Relaxed structures from a DFT study of Nb at the coincidence interface of Ru(0001) with bcc Ta(110)

They can include metastable forms and reference structures, such as a clean host or a free molecule. Learned potentials proposed many of the starting structures, and made any amorphous part.

A periodic cell (NbRu83Ta40), relaxed in r2SCAN with the first 22 atoms held:
124
Lattice="-4.0563 7.0257 0 -6.7605 -7.0257 0 -0.5443 -0.341 24.4468" pbc="T T T"
Ta -5.84 -5.061 20.402
Ta -8.843 -3.606 20.443
Ta -6.482 -2.196 20.449
Ta -9.472 -0.865 20.43
Ta -4.063 -0.865 20.43
Ta -7.08 0.648 20.432
Ta -1.671 0.648 20.432
Ta -4.488 1.965 20.402
Ta -7.491 3.42 20.443
Ta -5.131 4.83 20.449
Ru -6.695 -4.581 22.696
Ru -5.197 -2.349 22.712
Ru -7.977 -2.241 22.729
Ru -2.569 -2.241 22.729
Ru -9.255 0.135 22.736
Ru -3.846 0.135 22.736
Ru -7.994 2.344 22.735
Ru -2.585 2.344 22.735
Ru -5.344 2.445 22.696
Ru -3.846 4.677 22.712
Ru -6.494 -0.021 22.759
Ru -1.085 -0.021 22.759
Ru -6.041 -5.84 0.424
Ru -7.425 -3.499 0.419
Ru -4.713 -3.522 0.412
Ru -8.758 -1.154 0.418
Ru -6.041 -1.187 0.423
Ru -3.351 -1.153 0.417
Ru -7.374 1.165 0.441
Ru -4.691 1.186 0.425
Ru -1.965 1.165 0.44
Ru -6.073 3.527 0.419
Ru -3.361 3.503 0.411
Ru -4.688 5.839 0.423
Ru -6.054 -4.281 2.528
Ru -4.69 -1.954 2.523
Ru -7.401 -1.947 2.529
Ru -1.994 -1.947 2.523
Ru -8.746 0.396 2.526
Ru -6.04 0.387 2.53
Ru -3.339 0.395 2.526
Ru -0.631 0.387 2.527
Ru -7.404 2.736 2.525
Ru -4.704 2.744 2.527
Ru -1.996 2.734 2.525
Ru -3.338 5.071 2.522
Ru -6.049 -5.848 4.658
Ru -7.402 -3.511 4.672
Ru -4.698 -3.508 4.675
Ru -8.754 -1.166 4.667
Ru -6.044 -1.166 4.669
Ru -3.343 -1.167 4.665
Ru -7.4 1.176 4.667
Ru -4.695 1.18 4.664
Ru -1.994 1.173 4.664
Ru -6.051 3.515 4.674
Ru -3.347 3.518 4.669
Ru -4.696 5.859 4.663
Ru -6.035 -4.289 6.804
Ru -7.39 -1.95 6.812
Ru -4.684 -1.952 6.807
Ru -1.981 -1.953 6.805
Ru -8.748 0.402 6.794
Ru -6.059 0.412 6.798
Ru -3.347 0.391 6.806
Ru -0.645 0.402 6.8
Ru -7.405 2.74 6.83
Ru -4.691 2.739 6.821
Ru -2.002 2.741 6.805
Ru -3.345 5.073 6.802
Ru -6.052 -5.858 8.905
Ru -7.401 -3.531 8.911
Ru -4.711 -3.487 8.938
Ru -8.742 -1.167 8.873
Ru -3.309 -1.179 8.895
Ru -6.029 -1.144 8.9
Ru -7.431 1.173 8.938
Ru -4.701 1.171 8.916
Ru -2.017 1.187 8.912
Ru -6.046 3.508 8.929
Ru -3.342 3.542 8.929
Ru -4.69 5.868 8.907
Nb -7.24 -2.032 11.033
Ru -0.703 0.467 11.031
Ru -5.981 -4.39 11.103
Ru -4.596 -1.882 11.079
Ru -8.808 0.327 11.069
Ru -3.39 0.351 11.056
Ru -6.099 0.504 11.069
Ru -4.647 2.687 11.066
Ru -7.447 2.771 11.079
Ru -2.047 2.764 11.089
Ru -5.925 5.004 11.078
Ru -3.318 5.144 11.059
Ta -6.043 2.71 13.348
Ta -7.404 -4.321 13.359
Ta -4.992 -2.963 13.376
Ta -2.634 -1.465 13.386
Ta -10.866 -0.153 13.367
Ta -5.463 -0.177 13.38
Ta -8.435 1.321 13.386
Ta -3.048 1.323 13.38
Ta -3.645 4.069 13.366
Ta -8.059 -1.457 13.48
Ta -5.92 -5.005 15.736
Ta -8.884 -3.638 15.746
Ta -9.446 -0.806 15.736
Ta -4.037 -0.807 15.737
Ta -1.58 0.585 15.742
Ta -4.572 2.018 15.732
Ta -7.526 3.401 15.733
Ta -5.125 4.814 15.743
Ta -6.471 -2.215 15.769
Ta -6.98 0.59 15.758
Ta -7.389 -4.331 18.06
Ta -4.983 -2.905 18.076
Ta -7.946 -1.529 18.08
Ta -2.536 -1.525 18.074
Ta -10.937 -0.099 18.072
Ta -5.528 -0.097 18.076
Ta -8.485 1.304 18.079
Ta -3.075 1.303 18.071
Ta -6.039 2.698 18.053
Ta -3.634 4.12 18.077

A slab (NbRu83Ta40), relaxed in r2SCAN with the first 22 atoms held:
124
Lattice="-4.0563 7.0257 0 -6.7605 -7.0257 0 0 0 34.99" pbc="T T F"
Ta -5.84 -5.061 13.443
Ta -4.488 1.965 13.443
Ta -6.482 -2.196 13.49
Ta -9.472 -0.865 13.47
Ta -4.063 -0.865 13.47
Ta -7.08 0.648 13.472
Ta -1.671 0.648 13.472
Ta -7.491 3.42 13.483
Ta -2.083 3.42 13.483
Ta -5.131 4.83 13.49
Ru -6.695 -4.581 15.737
Ru -5.344 2.445 15.737
Ru -5.197 -2.349 15.753
Ru -7.977 -2.241 15.77
Ru -2.569 -2.241 15.77
Ru -6.494 -0.021 15.8
Ru -1.085 -0.021 15.8
Ru -9.255 0.135 15.776
Ru -3.846 0.135 15.776
Ru -7.994 2.344 15.776
Ru -2.585 2.344 15.776
Ru -3.846 4.677 15.753
Ta -7.412 -4.319 6.498
Ta -4.973 -2.915 6.498
Ta -7.949 -1.506 6.503
Ta -2.54 -1.506 6.503
Ta -5.511 -0.104 6.498
Ta -0.103 -0.104 6.498
Ta -8.49 1.303 6.501
Ta -3.082 1.303 6.501
Ta -6.059 2.707 6.498
Ta -3.621 4.111 6.498
Ta -5.919 -5.018 8.764
Ta -3.484 -3.614 8.758
Ta -6.462 -2.211 8.764
Ta -9.44 -0.806 8.764
Ta -4.032 -0.806 8.764
Ta -7.001 0.597 8.764
Ta -1.594 0.597 8.764
Ta -4.566 2.007 8.764
Ta -2.132 3.411 8.758
Ta -5.11 4.815 8.764
Ta -7.392 -4.326 11.09
Ta -4.984 -2.902 11.106
Ta -7.943 -1.519 11.108
Ta -2.534 -1.518 11.108
Ta -5.527 -0.098 11.108
Ta -0.119 -0.098 11.107
Ta -8.488 1.305 11.11
Ta -3.08 1.304 11.11
Ta -6.04 2.7 11.089
Ta -3.631 4.124 11.106
Ru -6.587 -6.182 17.915
Ru -5.257 -3.865 17.905
Ru -7.97 -3.841 17.913
Ru -9.304 -1.496 17.91
Ru -6.586 -1.53 17.916
Ru -3.895 -1.495 17.911
Ru -7.917 0.821 17.933
Ru -5.235 0.845 17.916
Ru -2.51 0.822 17.933
Ru -6.617 3.184 17.913
Ru -3.906 3.16 17.904
Ru -5.234 5.495 17.915
Ru -6.602 -4.624 20.021
Ru -7.95 -2.289 20.017
Ru -5.238 -2.296 20.013
Ru -2.541 -2.288 20.019
Ru -6.587 0.044 20.027
Ru -1.178 0.044 20.026
Ru -9.295 0.054 20.022
Ru -3.885 0.053 20.023
Ru -7.951 2.392 20.02
Ru -5.25 2.402 20.034
Ru -2.542 2.392 20.02
Ru -3.886 4.731 20.016
Ru -6.594 -6.194 22.158
Ru -7.947 -3.853 22.16
Ru -5.244 -3.851 22.16
Ru -9.3 -1.506 22.159
Ru -6.594 -1.513 22.157
Ru -3.891 -1.508 22.157
Ru -7.946 0.832 22.16
Ru -5.24 0.834 22.155
Ru -2.536 0.832 22.164
Ru -6.596 3.174 22.161
Ru -3.892 3.175 22.162
Ru -5.24 5.515 22.163
Ru -6.596 -4.634 24.304
Ru -7.95 -2.292 24.3
Ru -5.24 -2.288 24.299
Ru -2.531 -2.287 24.296
Ru -1.189 0.049 24.316
Ru -9.297 0.055 24.308
Ru -6.599 0.056 24.293
Ru -3.885 0.056 24.295
Ru -7.946 2.389 24.296
Ru -5.243 2.394 24.323
Ru -2.539 2.389 24.3
Ru -3.895 4.741 24.299
Ru -6.597 -6.194 26.443
Ru -7.946 -3.853 26.428
Ru -5.245 -3.85 26.425
Ru -9.296 -1.505 26.436
Ru -6.597 -1.511 26.426
Ru -3.889 -1.507 26.429
Ru -5.245 0.837 26.445
Ru -6.594 3.17 26.447
Ru -7.941 0.839 26.45
Ru -2.544 0.838 26.459
Ru -3.893 3.173 26.451
Ru -5.243 5.506 26.463
Ru -6.595 -4.636 28.486
Ru -7.962 -2.291 28.476
Ru -5.229 -2.281 28.465
Ru -2.568 -2.25 28.5
Ru -6.638 0.014 28.491
Ru -3.854 0.016 28.499
Ru -1.204 0.041 28.508
Ru -9.289 0.052 28.497
Ru -8.007 2.38 28.493
Ru -2.478 2.396 28.497
Ru -3.86 4.776 28.496
Nb -5.244 2.39 28.6

A slab (NbRu83Ta40), relaxed in r2SCAN with the first 22 atoms held:
124
Lattice="-4.0563 7.0257 0 -6.7605 -7.0257 0 0 0 34.99" pbc="T T F"
Ta -5.84 -5.061 13.443
Ta -4.488 1.965 13.443
Ta -6.482 -2.196 13.49
Ta -9.472 -0.865 13.47
Ta -4.063 -0.865 13.47
Ta -7.08 0.648 13.472
Ta -1.671 0.648 13.472
Ta -7.491 3.42 13.483
Ta -2.083 3.42 13.483
Ta -5.131 4.83 13.49
Ru -6.695 -4.581 15.737
Ru -5.344 2.445 15.737
Ru -5.197 -2.349 15.753
Ru -7.977 -2.241 15.77
Ru -2.569 -2.241 15.77
Ru -6.494 -0.021 15.8
Ru -1.085 -0.021 15.8
Ru -9.255 0.135 15.776
Ru -3.846 0.135 15.776
Ru -7.994 2.344 15.776
Ru -2.585 2.344 15.776
Ru -3.846 4.677 15.753
Ta -7.412 -4.319 6.498
Ta -4.973 -2.915 6.498
Ta -7.949 -1.505 6.504
Ta -2.54 -1.505 6.503
Ta -5.511 -0.104 6.498
Ta -0.103 -0.104 6.498
Ta -8.49 1.303 6.501
Ta -3.082 1.303 6.501
Ta -6.059 2.707 6.498
Ta -3.621 4.111 6.498
Ta -5.918 -5.017 8.764
Ta -3.484 -3.614 8.759
Ta -6.461 -2.211 8.764
Ta -9.44 -0.805 8.764
Ta -4.031 -0.806 8.764
Ta -7.002 0.598 8.765
Ta -1.593 0.597 8.764
Ta -4.566 2.008 8.764
Ta -2.132 3.412 8.759
Ta -5.11 4.815 8.764
Ta -7.392 -4.326 11.09
Ta -4.983 -2.902 11.107
Ta -7.943 -1.519 11.108
Ta -2.534 -1.519 11.108
Ta -5.527 -0.098 11.108
Ta -0.119 -0.097 11.108
Ta -8.488 1.304 11.111
Ta -3.08 1.304 11.11
Ta -6.04 2.7 11.089
Ta -3.631 4.124 11.106
Ru -6.587 -6.183 17.916
Ru -5.257 -3.866 17.902
Ru -7.97 -3.843 17.913
Ru -9.303 -1.498 17.916
Ru -6.586 -1.531 17.915
Ru -3.895 -1.496 17.912
Ru -7.916 0.819 17.932
Ru -5.235 0.843 17.919
Ru -2.508 0.821 17.936
Ru -6.617 3.184 17.912
Ru -3.905 3.16 17.905
Ru -5.233 5.495 17.915
Ru -6.601 -4.624 20.018
Ru -7.95 -2.29 20.023
Ru -5.235 -2.296 20.015
Ru -2.543 -2.29 20.017
Ru -6.586 0.044 20.032
Ru -1.177 0.044 20.034
Ru -9.294 0.051 20.027
Ru -3.886 0.053 20.025
Ru -7.948 2.394 20.019
Ru -5.251 2.399 20.021
Ru -2.541 2.393 20.026
Ru -3.884 4.731 20.022
Ru -6.597 -6.191 22.15
Ru -7.949 -3.86 22.156
Ru -5.242 -3.852 22.16
Ru -9.298 -1.509 22.184
Ru -6.586 -1.508 22.15
Ru -3.89 -1.509 22.163
Ru -7.938 0.834 22.151
Ru -5.241 0.831 22.161
Ru -2.537 0.831 22.165
Ru -6.595 3.174 22.164
Ru -3.889 3.166 22.156
Ru -5.246 5.518 22.151
Ru -6.595 -4.634 24.31
Ru -7.926 -2.297 24.285
Ru -5.243 -2.291 24.31
Ru -2.534 -2.287 24.307
Ru -6.602 0.045 24.309
Ru -3.891 0.049 24.313
Ru -1.175 0.045 24.313
Ru -9.295 0.07 24.285
Ru -7.946 2.395 24.314
Ru -5.242 2.393 24.311
Ru -2.537 2.407 24.314
Ru -3.908 4.727 24.283
Ru -5.251 0.828 26.445
Ru -2.535 0.834 26.442
Ru -6.607 -6.18 26.46
Ru -7.942 -3.87 26.461
Ru -5.246 -3.853 26.452
Nb -9.299 -1.509 26.503
Ru -6.566 -1.497 26.46
Ru -3.889 -1.515 26.454
Ru -7.925 0.847 26.46
Ru -6.591 3.181 26.453
Ru -3.898 3.151 26.454
Ru -5.27 5.518 26.458
Ru -6.602 -4.636 28.501
Ru -7.915 -2.299 28.539
Ru -5.234 -2.286 28.501
Ru -2.544 -2.284 28.502
Ru -6.596 0.048 28.502
Ru -1.195 0.049 28.496
Ru -9.295 0.081 28.54
Ru -3.888 0.054 28.493
Ru -7.935 2.401 28.5
Ru -5.245 2.38 28.496
Ru -2.542 2.388 28.494
Ru -3.923 4.717 28.537

A slab (NbRu84Ta40), relaxed in r2SCAN with the first 22 atoms held:
125
Lattice="-4.0563 7.0257 0 -6.7605 -7.0257 0 0 0 34.99" pbc="T T F"
Ta -5.84 -5.061 13.443
Ta -4.488 1.965 13.443
Ta -6.482 -2.196 13.49
Ta -9.472 -0.865 13.47
Ta -4.063 -0.865 13.47
Ta -7.08 0.648 13.472
Ta -1.671 0.648 13.472
Ta -7.491 3.42 13.483
Ta -2.083 3.42 13.483
Ta -5.131 4.83 13.49
Ru -6.695 -4.581 15.737
Ru -5.344 2.445 15.737
Ru -5.197 -2.349 15.753
Ru -7.977 -2.241 15.77
Ru -2.569 -2.241 15.77
Ru -6.494 -0.021 15.8
Ru -1.085 -0.021 15.8
Ru -9.255 0.135 15.776
Ru -3.846 0.135 15.776
Ru -7.994 2.344 15.776
Ru -2.585 2.344 15.776
Ru -3.846 4.677 15.753
Nb -5.905 -5.023 4.672
Ta -4.988 -2.904 6.433
Ta -7.949 -1.507 6.448
Ta -2.54 -1.505 6.445
Ta -5.523 -0.054 6.448
Ta -3.61 4.065 6.45
Ta -4.145 6.917 6.434
Ta -3.103 1.233 6.468
Ta -6.035 2.782 6.462
Ta -7.479 -4.304 6.564
Ta -8.415 1.288 6.573
Ta -4.042 -0.809 8.736
Ta -5.098 4.819 8.737
Ta -3.478 -3.592 8.758
Ta -6.459 -2.198 8.76
Ta -9.443 -0.818 8.759
Ta -6.992 0.6 8.788
Ta -1.601 0.577 8.763
Ta -4.566 2.008 8.752
Ta -2.142 3.41 8.781
Ta -5.918 -5.016 8.851
Ta -7.395 -4.326 11.102
Ta -4.983 -2.901 11.11
Ta -7.945 -1.517 11.11
Ta -2.534 -1.518 11.091
Ta -5.519 -0.103 11.108
Ta -0.119 -0.097 11.11
Ta -8.486 1.308 11.123
Ta -3.082 1.313 11.108
Ta -6.037 2.693 11.087
Ta -3.644 4.129 11.109
Ru -6.587 -6.182 17.916
Ru -5.257 -3.866 17.904
Ru -7.969 -3.842 17.912
Ru -9.303 -1.496 17.911
Ru -6.586 -1.531 17.916
Ru -3.895 -1.496 17.91
Ru -7.917 0.82 17.934
Ru -5.234 0.844 17.915
Ru -2.508 0.821 17.933
Ru -6.617 3.184 17.912
Ru -3.905 3.16 17.904
Ru -5.234 5.496 17.916
Ru -6.601 -4.625 20.021
Ru -7.949 -2.29 20.017
Ru -5.237 -2.296 20.015
Ru -2.54 -2.289 20.017
Ru -6.585 0.044 20.026
Ru -1.177 0.045 20.026
Ru -9.294 0.053 20.022
Ru -3.886 0.053 20.022
Ru -7.949 2.392 20.019
Ru -5.249 2.401 20.021
Ru -2.541 2.392 20.019
Ru -3.885 4.73 20.015
Ru -6.592 -6.193 22.156
Ru -7.946 -3.853 22.162
Ru -5.242 -3.852 22.161
Ru -9.298 -1.509 22.158
Ru -6.592 -1.512 22.156
Ru -3.89 -1.509 22.158
Ru -7.944 0.831 22.157
Ru -5.24 0.833 22.156
Ru -2.536 0.831 22.157
Ru -6.594 3.172 22.162
Ru -3.89 3.174 22.161
Ru -5.24 5.514 22.156
Ru -6.593 -4.632 24.305
Ru -7.945 -2.29 24.304
Ru -5.241 -2.289 24.303
Ru -2.537 -2.29 24.304
Ru -9.296 0.051 24.304
Ru -6.593 0.052 24.305
Ru -3.888 0.051 24.304
Ru -1.185 0.052 24.304
Ru -7.945 2.394 24.304
Ru -5.241 2.394 24.305
Ru -2.537 2.394 24.304
Ru -3.889 4.736 24.304
Ru -6.594 -6.193 26.437
Ru -7.946 -3.852 26.439
Ru -5.241 -3.852 26.437
Ru -9.297 -1.509 26.439
Ru -6.593 -1.51 26.439
Ru -3.889 -1.509 26.439
Ru -7.946 0.832 26.439
Ru -5.242 0.832 26.437
Ru -2.537 0.832 26.44
Ru -6.594 3.174 26.439
Ru -3.889 3.174 26.437
Ru -5.241 5.516 26.439
Ru -6.594 -4.632 28.482
Ru -7.946 -2.29 28.483
Ru -5.242 -2.29 28.483
Ru -2.537 -2.29 28.483
Ru -9.3 0.051 28.483
Ru -6.595 0.05 28.482
Ru -3.892 0.051 28.483
Ru -1.186 0.05 28.482
Ru -7.946 2.393 28.483
Ru -5.242 2.394 28.482
Ru -2.538 2.393 28.483
Ru -3.89 4.736 28.483

A slab (NbRu84Ta40, net moment 1.1 μB), relaxed in r2SCAN with the first 22 atoms held:
125
Lattice="-4.0563 7.0257 0 -6.7605 -7.0257 0 0 0 34.99" pbc="T T F"
Ta -5.84 -5.061 13.443
Ta -4.488 1.965 13.443
Ta -6.482 -2.196 13.49
Ta -9.472 -0.865 13.47
Ta -4.063 -0.865 13.47
Ta -7.08 0.648 13.472
Ta -1.671 0.648 13.472
Ta -7.491 3.42 13.483
Ta -2.083 3.42 13.483
Ta -5.131 4.83 13.49
Ru -6.695 -4.581 15.737
Ru -5.344 2.445 15.737
Ru -5.197 -2.349 15.753
Ru -7.977 -2.241 15.77
Ru -2.569 -2.241 15.77
Ru -6.494 -0.021 15.8
Ru -1.085 -0.021 15.8
Ru -9.255 0.135 15.776
Ru -3.846 0.135 15.776
Ru -7.994 2.344 15.776
Ru -2.585 2.344 15.776
Ru -3.846 4.677 15.753
Nb -5.913 -5.019 4.612
Ta -4.986 -2.907 6.429
Ta -2.539 -1.505 6.444
Ta -4.146 6.92 6.429
Ta -7.949 -1.505 6.451
Ta -5.52 -0.056 6.457
Ta -3.099 1.238 6.469
Ta -6.04 2.775 6.465
Ta -3.612 4.066 6.457
Ta -7.469 -4.308 6.563
Ta -8.429 1.293 6.571
Ta -4.038 -0.81 8.735
Ta -5.102 4.82 8.736
Ta -5.918 -5.016 8.839
Ta -3.479 -3.597 8.757
Ta -6.46 -2.202 8.758
Ta -9.441 -0.814 8.758
Ta -6.986 0.595 8.794
Ta -1.599 0.581 8.762
Ta -4.566 2.008 8.754
Ta -2.148 3.414 8.786
Ta -7.394 -4.326 11.101
Ta -4.983 -2.901 11.109
Ta -7.944 -1.517 11.11
Ta -2.533 -1.519 11.091
Ta -5.521 -0.102 11.106
Ta -0.119 -0.097 11.108
Ta -8.486 1.308 11.123
Ta -3.082 1.312 11.109
Ta -6.037 2.694 11.088
Ta -3.641 4.129 11.106
Ru -6.587 -6.182 17.916
Ru -5.257 -3.866 17.904
Ru -7.969 -3.842 17.912
Ru -9.303 -1.496 17.91
Ru -6.586 -1.531 17.915
Ru -3.895 -1.496 17.91
Ru -7.917 0.82 17.933
Ru -5.234 0.843 17.915
Ru -2.508 0.821 17.933
Ru -6.617 3.184 17.912
Ru -3.905 3.16 17.904
Ru -5.234 5.495 17.915
Ru -6.601 -4.625 20.021
Ru -7.949 -2.29 20.017
Ru -5.237 -2.296 20.015
Ru -2.54 -2.289 20.017
Ru -6.585 0.044 20.026
Ru -1.177 0.045 20.026
Ru -9.294 0.053 20.021
Ru -3.885 0.053 20.021
Ru -7.949 2.392 20.019
Ru -5.249 2.401 20.021
Ru -2.541 2.392 20.019
Ru -3.885 4.73 20.015
Ru -6.592 -6.193 22.156
Ru -7.946 -3.853 22.162
Ru -5.242 -3.852 22.161
Ru -9.299 -1.509 22.158
Ru -6.592 -1.512 22.155
Ru -3.89 -1.509 22.158
Ru -7.944 0.831 22.157
Ru -5.24 0.833 22.156
Ru -2.536 0.831 22.157
Ru -6.594 3.172 22.161
Ru -3.89 3.174 22.161
Ru -5.24 5.514 22.155
Ru -6.593 -4.632 24.305
Ru -7.945 -2.29 24.303
Ru -5.241 -2.289 24.303
Ru -2.537 -2.29 24.303
Ru -9.296 0.051 24.303
Ru -6.593 0.052 24.304
Ru -3.888 0.051 24.303
Ru -1.185 0.051 24.304
Ru -7.945 2.394 24.304
Ru -5.241 2.394 24.305
Ru -2.537 2.394 24.304
Ru -3.889 4.736 24.303
Ru -6.594 -6.193 26.436
Ru -7.946 -3.852 26.438
Ru -5.241 -3.852 26.437
Ru -9.297 -1.509 26.438
Ru -6.593 -1.51 26.438
Ru -3.889 -1.509 26.439
Ru -7.946 0.832 26.439
Ru -5.242 0.833 26.436
Ru -2.537 0.832 26.439
Ru -6.594 3.174 26.438
Ru -3.889 3.174 26.437
Ru -5.241 5.516 26.438
Ru -6.593 -4.632 28.481
Ru -7.946 -2.29 28.482
Ru -5.242 -2.29 28.482
Ru -2.537 -2.29 28.482
Ru -9.3 0.051 28.481
Ru -6.594 0.05 28.482
Ru -3.891 0.051 28.482
Ru -1.186 0.05 28.481
Ru -7.946 2.393 28.481
Ru -5.241 2.394 28.481
Ru -2.537 2.393 28.482
Ru -3.89 4.736 28.482
